1. AuCuK<sub>2</sub>O<sub>4</sub> [Amm2], lattice parameters set to Rb<sub>2</sub>CuAuO<sub>4</sub> values: MACE-MPA-0+D3(BJ) (machine-learned potential) lowest Γ-point phonon frequency excluding acoustic modes (imaginary reported as negative) 67.20 1/cm
2. ordered Cd<sub>0.5</sub>Hg<sub>0.5</sub>S [C2], biaxially strained by +2.4% in the (010) plane, cell otherwise fixed: r²SCAN lowest Γ-point phonon frequency excluding acoustic modes (imaginary reported as negative) 28.23 1/cm
3. Sn<sub>2</sub>YLa [P4/mmm]: PET-OMat-S (machine-learned potential) lowest Γ-point phonon frequency excluding acoustic modes (imaginary reported as negative) 59.49 1/cm
4. MoCs<sub>2</sub>OF<sub>5</sub> [I4mm], biaxially strained by -3.6% in the (001) plane, cell otherwise fixed: PBEsol0 lowest Γ-point phonon frequency excluding acoustic modes (imaginary reported as negative) 63.89 1/cm
5. spinel Al<sub>2</sub>CdO<sub>4</sub>, shear strain of +1.5% between the [110] and [001] directions: GGA-PBEsol lowest Γ-point phonon frequency excluding acoustic modes (imaginary reported as negative) 136.3 1/cm, ⟨ε<sub>∞</sub>⟩ 3.771, long-wavelength index of refraction (isotropic average) 1.942
6. Pt<sub>3</sub>Ba [R-3m]: HSE12 lowest Γ-point phonon frequency excluding acoustic modes (imaginary reported as negative) 16.24 1/cm
7. ZnPtSr<sub>2</sub> [R3m]: PET-OMAD-S (machine-learned potential) lowest Γ-point phonon frequency excluding acoustic modes (imaginary reported as negative) 80.40 1/cm
8. Sc<sub>2</sub>MgSiO<sub>6</sub> [R3]: r²SCAN lowest Γ-point phonon frequency excluding acoustic modes (imaginary reported as negative) 231.0 1/cm, ⟨ε<sub>∞</sub>⟩ 3.871, long-wavelength index of refraction (isotropic average) 1.968, Δn (n<sub>e</sub> − n<sub>o</sub>) -0.056
9. TiIn<sub>2</sub>ZnO<sub>6</sub> [R3], uniaxial [0001] strain of -4.5%, laterally clamped: r²SCAN lowest Γ-point phonon frequency excluding acoustic modes (imaginary reported as negative) 130.4 1/cm, ⟨ε<sub>∞</sub>⟩ 4.924, long-wavelength index of refraction (isotropic average) 2.219, Δn (n<sub>e</sub> − n<sub>o</sub>) -0.136
10. HgCd<sub>2</sub>S<sub>2</sub>Te [Imm2]: HSE lowest Γ-point phonon frequency excluding acoustic modes (imaginary reported as negative) 33.03 1/cm
11. SnMgO<sub>3</sub> [P2<sub>1</sub>/m], +3% equibiaxial strain in (001): r2SCAN+D3(BJ) lowest Γ-point phonon frequency excluding acoustic modes (imaginary reported as negative) 94.68 1/cm
12. Pt<sub>2</sub>Te<sub>2</sub>ClF<sub>3</sub> [P1]: rVV10 lowest Γ-point phonon frequency excluding acoustic modes (imaginary reported as negative) 61.79 1/cm
13. In2ZrF6 [C2/m], -1% uniaxial strain along [100]: r²SCAN lowest Γ-point phonon frequency excluding acoustic modes (imaginary reported as negative) 20.99 1/cm, long-wavelength index of refraction (isotropic average) 1.787
14. Zn<sub>3</sub>STe<sub>2</sub> [P3m1]: GGA-PBEsol lowest Γ-point phonon frequency excluding acoustic modes (imaginary reported as negative) 37.82 1/cm, mean phonon thermal conductivity κ<sub>ph</sub> at a temperature of 300 K 7.664 W m⁻¹ K⁻¹, in-plane (⊥ c) lattice thermal conductivity at 300 K 7.609 W m⁻¹ K⁻¹, lattice contribution to the c-axis thermal conductivity at 300 K 7.774 W m⁻¹ K⁻¹, mean κ<sub>lat</sub> of the monoisotopic crystal at T = 300 K 7.890 W m⁻¹ K⁻¹
15. Pb2Hg4Se3S3 [P1], +2% biaxial strain in the (001) plane: GGA-PBEsol lowest Γ-point phonon frequency excluding acoustic modes (imaginary reported as negative) 16.75 1/cm, ⟨ε<sub>∞</sub>⟩ 9.548, long-wavelength index of refraction (isotropic average) 3.090
16. Ag<sub>2</sub>Pd<sub>2</sub>MgBa [P-3m1]: r²SCAN lowest Γ-point phonon frequency excluding acoustic modes (imaginary reported as negative) 26.80 1/cm
17. SnAlAg<sub>2</sub> [P4/mmm]: DFT-LDA lowest Γ-point phonon frequency excluding acoustic modes (imaginary reported as negative) 52.56 1/cm
18. PdPtFeTa [I-4m2], biaxially strained by +2% in the (001) plane, cell otherwise fixed: GGA-PBEsol lowest Γ-point phonon frequency excluding acoustic modes (imaginary reported as negative) 105.4 1/cm
19. BaSrMgTe3 [Cmcm]: r²SCAN lowest Γ-point phonon frequency excluding acoustic modes (imaginary reported as negative) 26.46 1/cm, ⟨ε<sub>∞</sub>⟩ 5.440, long-wavelength index of refraction (isotropic average) 2.332
20. Zn<sub>2</sub>Pb<sub>2</sub>STe<sub>3</sub> [Pm]: GGA-PBEsol lowest Γ-point phonon frequency excluding acoustic modes (imaginary reported as negative) 29.09 1/cm
21. In2GaAlP4 [I-4]: r²SCAN lowest Γ-point phonon frequency excluding acoustic modes (imaginary reported as negative) 84.28 1/cm, mean phonon thermal conductivity κ<sub>ph</sub> at a temperature of 300 K 32.21 W m⁻¹ K⁻¹, in-plane (⊥ c) lattice thermal conductivity at 300 K 32.78 W m⁻¹ K⁻¹, lattice contribution to the c-axis thermal conductivity at 300 K 31.08 W m⁻¹ K⁻¹, mean κ<sub>lat</sub> of the monoisotopic crystal at T = 300 K 32.45 W m⁻¹ K⁻¹
22. ordered PbS<sub>0.5</sub>Te<sub>0.5</sub> [I-42d]: r²SCAN lowest Γ-point phonon frequency excluding acoustic modes (imaginary reported as negative) -28.05 1/cm
23. CuAl [P6/mmm], uniaxial [1-100] strain of +2.4%, laterally clamped: GGA-PBEsol lowest Γ-point phonon frequency excluding acoustic modes (imaginary reported as negative) 83.55 1/cm
24. Al<sub>2</sub>Hg<sub>2</sub>Sr [I4/mmm]: HSE12s lowest Γ-point phonon frequency excluding acoustic modes (imaginary reported as negative) 52.32 1/cm
25. Ga<sub>2</sub>NiZr<sub>6</sub> [P-62m], at 6 gigapascals: PET-MAD-S 1.6 (machine-learned potential) lowest Γ-point phonon frequency excluding acoustic modes (imaginary reported as negative) 102.8 1/cm
26. Sr<sub>2</sub>TeCl<sub>2</sub> [P-3m1]: GGA-PBEsol lowest Γ-point phonon frequency excluding acoustic modes (imaginary reported as negative) 80.90 1/cm, ⟨ε<sub>∞</sub>⟩ 4.195, mean phonon thermal conductivity κ<sub>ph</sub> at a temperature of 300 K 2.511 W m⁻¹ K⁻¹, in-plane (⊥ c) lattice thermal conductivity at 300 K 2.461 W m⁻¹ K⁻¹, lattice contribution to the c-axis thermal conductivity at 300 K 2.610 W m⁻¹ K⁻¹, mean κ<sub>lat</sub> of the monoisotopic crystal at T = 300 K 2.528 W m⁻¹ K⁻¹
27. MnLaSbO<sub>6</sub> [P312]: HSE lowest Γ-point phonon frequency excluding acoustic modes (imaginary reported as negative) 120.2 1/cm
28. GeSiC [P3m1], uniaxial [0001] strain of -3%, laterally clamped: GGA-PBEsol lowest Γ-point phonon frequency excluding acoustic modes (imaginary reported as negative) 73.36 1/cm
29. BaAlGaSe4 [Ama2], -1.5% uniaxial strain along [001]: GGA-PBEsol lowest Γ-point phonon frequency excluding acoustic modes (imaginary reported as negative) 30.50 1/cm, ⟨ε<sub>∞</sub>⟩ 5.913, long-wavelength index of refraction (isotropic average) 2.432
30. Au<sub>9</sub>Pd<sub>2</sub>Li [P-3m1]: HISS lowest Γ-point phonon frequency excluding acoustic modes (imaginary reported as negative) 49.99 1/cm
31. SnAl<sub>2</sub>Fe<sub>3</sub> [P-3m1]: PET-OMat-S (machine-learned potential) lowest Γ-point phonon frequency excluding acoustic modes (imaginary reported as negative) 147.3 1/cm
32. Y3Au2In [P4/mmm], +2% biaxial strain in the (100) plane, other dimensions held: PET-OMat-S (machine-learned potential) lowest Γ-point phonon frequency excluding acoustic modes (imaginary reported as negative) 38.06 1/cm